Simulation summary

We ran r²SCAN on the (112̄0) surface plane of TaMo₅ (space group P3̄m1, #164) (6.7 Å thin film) (remark: doubtful) and found that its near-Fermi-level density of states (DOS, window half-width ≈ 0.2 eV) is 0.908 states/eV per atom.

We ran r2SCAN+SOC on the (010) surface of Pt6Cu5Al (space group Cmmm) (17.6 Å film) and found that its near-Fermi-level density of states (DOS, window half-width ≈ 0.2 eV) is 0.519 states/eV per atom.

When Hf₃Si₂ (space group P4/mbm, #127) is calculated with HSE, the near-Fermi-level density of states (DOS, window half-width ≈ 0.2 eV) is 0.481 states/eV per atom.

We ran r²SCAN on the (100) surface plane of BaIrPtGa₂ (space group P4/nmm, #129) (8.7 Å thin film) and found that its near-Fermi-level density of states (DOS, window half-width ≈ 0.2 eV) is 0.423 states/eV per atom.

When Pt₄Cu₃Sn (space group I4/mmm, #139) is calculated with r²SCAN, the near-Fermi-level density of states (DOS, window half-width ≈ 0.2 eV) is 0.322 states/eV per atom.

We ran WC on TiNiZnIn (space group F4̄3m, #216) and found that its near-Fermi-level density of states (DOS, window half-width ≈ 0.2 eV) is 0.533 states/eV per atom, its average Fermi velocity is 3.779 10⁵ m/s, its polycrystalline shear modulus in the Voigt-Reuss-Hill approximation is 40.15 GPa, its Hill Young's modulus EH is 110.1 GPa, its elastic constant C11 is 163.5 GPa and its elastic constant C12 is 132.2 GPa.

When NbWSnS₆ (space group Cm, #8) is calculated with vdW-DF3-opt2, the near-Fermi-level density of states (DOS, window half-width ≈ 0.2 eV) is 0.385 states/eV per atom.

When the (100) surface plane of CaRh₂Ge₂ (space group P4/nmm, #129) (8.4 Å thin film) is calculated with DFT-LDA, the near-Fermi-level density of states (DOS, window half-width ≈ 0.2 eV) is 0.441 states/eV per atom.

We ran r²SCAN on the (110) surface of Pd4NiAl5 (space group P4/mmm) (8.5 Å film) and found that its near-Fermi-level density of states (DOS, window half-width ≈ 0.2 eV) is 0.406 states/eV per atom.

When ScTiAg₄ (space group P4/mmm, #123) is calculated with r²SCAN, the near-Fermi-level density of states (DOS, window half-width ≈ 0.2 eV) is 0.377 states/eV per atom, the near-EF spin polarization is 3.77 % and the maximum local spin moment is 0.770 μB.

When the (100) surface plane of VGe₂ (space group I4/mmm, #139) (4.9 Å thin film) is calculated with r²SCAN, the near-Fermi-level density of states (DOS, window half-width ≈ 0.2 eV) is 0.778 states/eV per atom.

We ran r2SCAN+SOC on the (001) surface plane of Mg₅In₂Sn₂ (space group C2/m, #12) (6.2 Å thin film) (remark: doubtful) and found that its near-Fermi-level density of states (DOS, window half-width ≈ 0.2 eV) is 0.408 states/eV per atom.

We ran r2SCAN+SOC on the (100) surface plane of V₂WSi₂ (space group P4/mbm, #127) (16.1 Å thin film) and found that its near-Fermi-level density of states (DOS, window half-width ≈ 0.2 eV) is 0.690 states/eV per atom.

When the (101̄0) surface plane of In₃Sb₂ (space group P3̄m1, #164) (4.2 Å thin film) is calculated with GGA-PBEsol (remark: doubtful), the near-Fermi-level density of states (DOS, window half-width ≈ 0.2 eV) is 0.778 states/eV per atom.

We ran vdW-DF-cx on Ir₂Ni (space group I4/mmm, #139) and found that its near-Fermi-level density of states (DOS, window half-width ≈ 0.2 eV) is 1.300 states/eV per atom and its average Fermi velocity is 4.005 10⁵ m/s.

When the (100) surface plane of rutile VO₂ (space group P4₂/mnm, #136) (4.5 Å thin film) is calculated with r²SCAN, the near-Fermi-level density of states (DOS, window half-width ≈ 0.2 eV) is 0.357 states/eV per atom, the near-EF spin polarization is 100 % and the maximum local spin moment is 1.103 μB.

We ran r²SCAN on the (112̄0) surface plane of Hf₂GeN (space group P6₃/mmc, #194) (8.0 Å thin film) and found that its near-Fermi-level density of states (DOS, window half-width ≈ 0.2 eV) is 0.414 states/eV per atom.

We ran HSE on Rh₂Ni₃ (space group R3̄m, #166) and found that its near-Fermi-level density of states (DOS, window half-width ≈ 0.2 eV) is 0.494 states/eV per atom, its near-EF spin polarization is -43.80 % and its maximum local spin moment is 1.216 μB.

We ran rVV10 on a (100)-oriented film of Mg₄Pt₂Ga₃ (~14 Å thick, indexed on the ordered crystal's axes, outermost Mg replaced by In) and found that its near-Fermi-level density of states (DOS, window half-width ≈ 0.2 eV) is 0.283 states/eV per atom.

We ran DFT-LDA on the (110) surface plane of Ti₅Mo₃ (space group P4/mmm, #123) (11.2 Å thin film) and found that its near-Fermi-level density of states (DOS, window half-width ≈ 0.2 eV) is 1.424 states/eV per atom.

We ran MGGAC on the (110) surface of Ta2MoFe (space group Fm-3m) (6.6 Å film) (remark: doubtful) and found that its near-Fermi-level density of states (DOS, window half-width ≈ 0.2 eV) is 0.809 states/eV per atom.

When the (101̄0) surface plane of Al₅Si (space group P6̄2m, #189) (4.2 Å thin film) is calculated with HSE12s (remark: doubtful), the near-Fermi-level density of states (DOS, window half-width ≈ 0.2 eV) is 0.443 states/eV per atom.

When the (110) surface plane of ScAg₈Zn₂ (space group C2/m, #12) (4.0 Å thin film) is calculated with GGA-PBEsol, the near-Fermi-level density of states (DOS, window half-width ≈ 0.2 eV) is 0.492 states/eV per atom.

When the (110) surface plane of Fe₄Pt (space group I4/m, #87) (13.8 Å thin film) is calculated with GGA-PBEsol, the near-Fermi-level density of states (DOS, window half-width ≈ 0.2 eV) is 0.891 states/eV per atom, the near-EF spin polarization is -45.81 % and the maximum local spin moment is 2.970 μB.

When KRhF₆ (space group R3̄, #148) is calculated with DFT-LDA, the near-Fermi-level density of states (DOS, window half-width ≈ 0.2 eV) is 0.790 states/eV per atom, the near-EF spin polarization is -99.24 % and the maximum local spin moment is 1.112 μB.

When a (101)-oriented film of Sc₂Sb (≈7 Å thick, Sc → Y substitution at the outermost Sc sites) is calculated with v2-sregTM, the near-Fermi-level density of states (DOS, window half-width ≈ 0.2 eV) is 1.625 states/eV per atom.

We ran r²SCAN on Ir₂Ni₃ (space group R3̄m, #166) and found that its near-Fermi-level density of states (DOS, window half-width ≈ 0.2 eV) is 1.078 states/eV per atom, its near-EF spin polarization is -37.43 % and its maximum local spin moment is 0.924 μB.

When the (001) surface plane of Mg₄CuGa (space group C2/c, #15) (9.5 Å thin film) is calculated with DFT-LDA, the near-Fermi-level density of states (DOS, window half-width ≈ 0.2 eV) is 0.415 states/eV per atom.

When the (101̄0) surface plane of NbIrIn (space group P6̄2m, #189) (6.7 Å thin film) is calculated with r²SCAN, the near-Fermi-level density of states (DOS, window half-width ≈ 0.2 eV) is 0.797 states/eV per atom.

When HfSb₂ (space group I4/mcm, #140) is calculated with optPBE-vdW, the near-Fermi-level density of states (DOS, window half-width ≈ 0.2 eV) is 0.241 states/eV per atom.

When the (112̄0) surface plane of Ti₄C₂SSe (space group P6̄m2, #187) (8.0 Å thin film) is calculated with BEEF-vdW, the near-Fermi-level density of states (DOS, window half-width ≈ 0.2 eV) is 0.574 states/eV per atom.

When the (110) surface plane of Fe₄IrAl₅ (space group P4/mmm, #123) (6.1 Å thin film) is calculated with GGA-PBEsol, the near-Fermi-level density of states (DOS, window half-width ≈ 0.2 eV) is 1.052 states/eV per atom, the near-EF spin polarization is -60.70 % and the maximum local spin moment is 1.823 μB.